First-principles data

## Mg2YSi2 (P4/mmm), -0.8% biaxial strain in the (001) plane
PET-OMAD-S (machine-learned potential) results
remark: without LO-TO splitting
highest phonon wavenumber at q = 0 (without LO–TO splitting): 483 cm-1

## InGa$_3$P$_3$As (Amm2)
GGA-PBEsol results
remark: without LO-TO splitting
highest phonon wavenumber at q = 0 (without LO–TO splitting): 356 cm-1

## Mg$_2$HgZn$_3$O$_6$ (P3m1)
SevenNet-l3i5 (machine-learned potential) results
remark: without LO-TO splitting
highest phonon wavenumber at q = 0 (without LO–TO splitting): 574 cm-1

## SnGeSi$_6$ (Pmm2), 3 GPa
GGA-PBEsol results
remark: without LO-TO splitting
highest phonon wavenumber at q = 0 (without LO–TO splitting): 497 cm-1

## LiZn2GaMg (I-4m2)
r²SCAN results
remark: without LO-TO splitting
highest phonon wavenumber at q = 0 (without LO–TO splitting): 267 cm-1

## RbKF$_2$ (Fm$\bar{3}$m)
revPBE0 results
remark: without LO-TO splitting
highest phonon wavenumber at q = 0 (without LO–TO splitting): 176 cm-1

## Hf$_3$S$_3$Se$_2$Te (P3m1), (0001)-plane biaxial strain: +2.25%, cell clamped out of plane
rVV10 results
remark: without LO-TO splitting
highest phonon wavenumber at q = 0 (without LO–TO splitting): 288 cm-1

## SnVGe$_2$ (Pmc2$_1$), using the SnSiGe$_2$ cell parameters
MACE-MPA-0 (machine-learned potential) results
remark: without LO-TO splitting
highest phonon wavenumber at q = 0 (without LO–TO splitting): 202 cm-1

## Ti$_3$HfCu$_2$ (P4/mmm)
GGA-PBEsol results
remark: without LO-TO splitting
highest phonon wavenumber at q = 0 (without LO–TO splitting): 243 cm-1

## Ga$_5$AsSb$_4$ (I$\bar{4}$m2)
PET-OMAD-S (machine-learned potential) results
remark: without LO-TO splitting
highest phonon wavenumber at q = 0 (without LO–TO splitting): 236 cm-1

## Rb2AuH (R-3m)
GGA-PBEsol results
remark: without LO-TO splitting
highest phonon wavenumber at q = 0 (without LO–TO splitting): 519 cm-1

## SrYB₂O₆ (R-3)
HISS results
remark: without LO-TO splitting
highest phonon wavenumber at q = 0 (without LO–TO splitting): 1287 cm-1